DFT results

La<sub>5</sub>NO<sub>2</sub>Se<sub>4</sub> in #12 | DFT-PBEsol | hole conductivity effective mass (directional harmonic mean): 2.078 m₀
trivanadium tetrasulfide in #176, vanadium-site bismuth, 1/12 substitution | PET-MAD-S 1.6 (machine-learned potential) | substitution energy E<sub>sub</sub>: 4.9 eV
Y2ScGaN4 in C2/m, (010) surface, 8.1 Å film | DFT-PBEsol | E<sub>vac</sub> − E<sub>CBM</sub>: 2.7 eV
TaMnTe2 in P21/c, sheet, 1 layer | rVV10 | heat of formation: -0.1 eV/atom
ordered GaSe<sub>0.5</sub>S<sub>0.5</sub> in #10, free-standing 2D crystal, 1L | rVV10 | valence band maximum below the vacuum level: 6.1 eV
Cu2HgSnS3Se in Cm, Cl substituting for Se, 1 in 4 | N12 | substitution energy E<sub>sub</sub>: 0.2 eV
ordered Ge<sub>0.25</sub>Si<sub>0.75</sub>(100) surface in #115, H-capped slab of thickness 5.8 Å | hybrid DFT (HSE06) | calculated smallest direct gap: 2.079 eV
CaY<sub>3</sub>Si<sub>8</sub> in #115, neutral silicon vacancy (site 1 of 4), 24 atoms per supercell | DFT (r2SCAN) | mean density of states in a window of roughly ±0.4 eV centred on E<sub>F</sub>: 0.302 states/eV per atom
TiPtSi in #62, platinum-site aluminum, 1/8 substitution | DFT (LDA) | calculated energy gap between occupied and unoccupied states: 0.000 eV
LiO<sub>2</sub>Cl in #138 | MVS | conduction-band effective mass: 1.10 m₀
K<sub>2</sub>MgZrS<sub>4</sub> in #10 | DFT-PBEsol (remark: doubtful) | average ε<sub>∞</sub>: 5.925 | orientationally averaged refractive index in the long-wavelength limit: 2.434
W2S3Se in Pc, sheet, 2 layers | HSE06+D3 | calculated smallest direct gap: 1.958 eV
Ba<sub>2</sub>SrCl<sub>6</sub> in #71 | PET-OMat-S (machine-learned potential) | heat of formation: -2.7 eV/atom
Pd<sub>3</sub>NiGe<sub>4</sub> in #6 | DFT-PBEsol | mean density of states in a window of roughly ±0.4 eV centred on E<sub>F</sub>: 0.306 states/eV per atom
MgTi<sub>5</sub>(11-20) surface in #187, film thickness 4.4 Å | hybrid DFT (HSE06) (remark: doubtful: it includes the strain energy of another functional's geometry) | E<sub>surf</sub>: 1.8 J m-2
ScRhCoIn in #216 | hybrid DFT (HSE06) | mean density of states in a window of roughly ±0.4 eV centred on E<sub>F</sub>: 0.208 states/eV per atom
Ba<sub>2</sub>CuZn(10-11) surface in #194, film thickness 11.2 Å | DFT (r2SCAN) | E<sub>vac</sub> − E<sub>F</sub>: 2.2 eV
Mg<sub>3</sub>Pd in #194 | SCAN+rVV10 | mean density of states in a window of roughly ±0.2 eV centred on E<sub>F</sub>: 0.433 states/eV per atom
ScZrIn, (100) film, about 8 Å thick | DFT (LDA) | mean density of states in a window of roughly ±0.2 eV centred on E<sub>F</sub>: 1.179 states/eV per atom
CaCuIn<sub>2</sub>(010) surface in #63, film thickness 10.6 Å | vdW-DF3-opt1 (remark: doubtful: it includes the strain energy of another functional's geometry) | E<sub>surf</sub>: 0.8 J m-2
NaLi<sub>3</sub>C<sub>2</sub>O<sub>6</sub> in #164 | SevenNet-l3i5+D3(BJ) (machine-learned potential) | heat of formation: -1.8 eV/atom
Cd<sub>3</sub>Ga<sub>2</sub>HfO<sub>8</sub> in #1, cadmium-site copper (site 3 of 3), 1/6 substitution | hybrid DFT (HSE06) | calculated largest energy gap near the Fermi level: 2.607 eV | calculated energy gap between occupied and unoccupied states: 2.607 eV | M<sub>tot</sub> per cell: 1 μ_B | largest on-site spin moment: 0.771 μ_B
Sc5Si2Te in Fmmm, P substituting for Te, 1 in 4 | DFT-PBEsol | substitution energy E<sub>sub</sub>: -0.3 eV
monoclinic Cd₃SSeTe(010) surface in Cc, No. 9, 3.8 Å film | DFT-PBEsol | E<sub>surf</sub>: 0.3 J m-2